Fe₄Co₅Al₃ [Imm2] / DFT-PBEsol / B_0 212 GPa
Cu₃NiTe₂Se₂ [Cmm2] / DFT-r2SCAN / B_0 31 GPa
La₂RhNiB₂N₂ [P4̄m2] / HISS / B_0 175 GPa
PdAuAgIn [I-4m2] / DFT-r2SCAN / B_0 129 GPa
Y4ScSiTe5 [C2/m] / MACE-MPA-0 (machine-learned potential) / B_0 47 GPa
Zr₆RuTeSe [P6̄] / HSE12s / B_0 129 GPa
Ag₅Cu₃ [R3m] / EAM (force field) / B_0 128 GPa
TiV₅ [P2/m] / PET-OMAD-S (machine-learned potential) / B_0 150 GPa
BaMo₃Te₃ [P6₃/m] / PET-OMat-S (machine-learned potential) / B_0 44 GPa
ordered In₀.₅Ga₁.₅Te₅ [Cm] / PET-OMAD-S+D3(BJ) (machine-learned potential) / B_0 31 GPa
Sc₆Ru₅Sn [Immm] / PET-OMat-S (machine-learned potential) / B_0 126 GPa
La₂Ir₄InGa₃ [P4̄m2] / DFT-HSE06 / B_0 139 GPa
bismuth(III) bromide [R3̄] / HSE06+D3(BJ) / B_0 14 GPa
SnGeSi5C3 [Cm] / PET-MAD-S 1.6 (machine-learned potential) / B_0 128 GPa
Ga₂Te₄Se [C2/m] / PET-OMAD-S+D3(BJ) (machine-learned potential) / B_0 34 GPa
Ba₂CaAlGaP₄ [Cm] / PET-OMat-S+D3(BJ) (machine-learned potential) / B_0 50 GPa
ordered Cd₀.₆Zn₀.₄Te [Cm] / Stillinger-Weber (force field) / B_0 47 GPa
Sc₄AgZn₅ [P4/mmm] / MACE-MPA-0 (machine-learned potential) / B_0 64 GPa
ordered Mg₀.₂Zn₀.₈Sc [P4/mmm] / PET-OMat-S (machine-learned potential) / B_0 65 GPa
W₆Ni₇ [R3̄m] / SevenNet-0 (machine-learned potential) / B_0 289 GPa
ordered Mg₀.₂₅Zn₀.₇₅O [Pmmm] / SevenNet-0 (machine-learned potential) / B_0 171 GPa
In₃GaSb₂As₂ [Amm2] / PET-MAD-S 1.6 (machine-learned potential) / B_0 47 GPa
BaGeAsP [I2₁2₁2₁] / DFT-r2SCAN / B_0 47 GPa
Ta₂Ni₂GeSi [Pmc2₁] / DFT-PBEsol / B_0 229 GPa
CrRu₅ [Cm] / DFT-r2SCAN / B_0 327 GPa
AlPTe₂Se₂ [P1] / DFT-HSE06 / B_0 17 GPa
Sn₂Cd₂PbSeTe₄ [Cmmm] / PET-OMAD-S (machine-learned potential) / B_0 45 GPa
KRb₂Ag₃O₆ [P2/m] / DFT-PBEsol / B_0 49 GPa
Ti₂WAl₉ [Fmmm] / PET-OMAD-S (machine-learned potential) / B_0 116 GPa
ordered MgTe₀.₇₅S₀.₂₅ [Cm] / DFT-r2SCAN / B_0 41 GPa
In₂AlAs₂Sb [Cm] / PET-OMAD-S (machine-learned potential) / B_0 53 GPa
ZrCoCu₂ [Fmmm] / DFT-PBEsol / B_0 169 GPa